Crystal & Symmetry & System & Theory & Quadrupole coupling eQVzz/h of ²⁷Al [MHz] & Field-gradient asymmetry η & Net spin on the atom (in its Voronoi cell) [electrons] & Net s spin on the atom (in its PAW sphere) [electrons] & Net p spin on the atom (in its PAW sphere) [electrons] & Net d spin on the atom (in its PAW sphere) [electrons] \\
\hline
wurtzite AlN & P63mc & Ge on Al's site next to a vacancy of Al, charge +1, spin 3/2, about Cs symmetry, nucleus: Al with 4 N at 1.87 to 1.90 Å, 3.18 Å from the atom with the most spin, mean of 2 alike & HSE06 & 3.93 & 0.12 & 0.000 & -0.003 & -0.005 & 0.004 \\